{"compound": "MoBr4 adsorbed on Mo(110) precovered with 10.7 Si per nm²", "system": "1.12 nm² cell", "method": "RPBE//rev-vdW-DF2", "remark": "the same calculation in rev-vdW-DF2 missed its lab check on clean surfaces; an adsorbed state may be short-lived; it may split as it lands; the clean surface was searched harder than the layer", "ΔΔE_ads vs. clean surface (positive = weaker binding) [eV]": 3.17}
{"compound": "adsorbed SiH3 on Rh(211) with preadsorbed Si at 3.7 atoms/nm²", "system": "1.07 nm² cell", "method": "optB88-vdW//rev-vdW-DF2", "remark": "the same calculation in rev-vdW-DF2 missed its lab check on clean surfaces; an adsorbed state may be short-lived; a bond is so stretched that an adsorbate may be little more than its pieces", "ΔΔE_ads vs. clean surface (positive = weaker binding) [eV]": 0.09}
{"compound": "CH2CH2OH(ads) on Ir(111) with an initial EtCp coverage of 1.9 per nm²", "system": "1.61 nm² cell", "method": "r2SCAN+rVV10//rev-vdW-DF2", "remark": "the same calculation in rev-vdW-DF2 missed its lab check on clean surfaces; the clean surface's cell may differ in width", "ΔΔE_ads vs. clean surface (positive = weaker binding) [eV]": 0.26}
{"compound": "SiH4* on Ni/Si-terminated NiSi(111) precovered with 6.9 Cl*/nm²", "system": "1.16 nm² cell", "method": "r2SCAN+rVV10//rev-vdW-DF2", "remark": "the same calculation in rev-vdW-DF2 missed its lab check on clean surfaces; it binds differently on the clean surface", "ΔΔE_ads vs. clean surface (positive = weaker binding) [eV]": -0.07}